barium lanthanum niobium oxide Ba2LaNbO6 (C2/m, No. 12), Mn-for-Nb substitution (MnNb), 1 in 4 by vdW-DF (remark: doubtful: it includes the strain energy of another functional's geometry) => substitutional energy 5.6 eV
yttrium ruthenium rhodium carbide YRuRh2C (Cmmm, No. 65), Co-for-Rh substitution (CoRh), 1 in 12 by HSE06 (remark: doubtful: it includes the strain energy of another functional's geometry) => substitutional energy 0.1 eV
Co-Pt-Ni-Al compound CoPtNiAl3 (P4/mmm, No. 123), Pd-for-Ni substitution (PdNi), 1 in 8 by r2SCAN => substitutional energy -0.3 eV
B20 PtAl, Pd-for-Al substitution (PdAl), 1 in 16 by r2SCAN => substitutional energy 2.4 eV
Sc-Ti-Ni-Al compound ScTiNi4Al2 (P4/mmm, No. 123), Ta-for-Ti substitution (TaTi), 1 in 4 by PBEsol => substitutional energy 0.6 eV
ZrS2I2, As-for-S substitution (AsS) (site 2 of 2) in a sheet, 1 in 12 by PBEsol => substitutional energy 1.5 eV
La2Ir4Sn3Sb (C222), Ba substituting for La, 1 in 6 by vdW-DF-cx (remark: doubtful: it includes the strain energy of another functional's geometry) => substitutional energy 0.6 eV
K-Pt compound K2Pt (Fm-3m, No. 225), Cs-for-K substitution (CsK), 1 in 16 by r2SCAN+D3(BJ)+SOC => substitutional energy -0.1 eV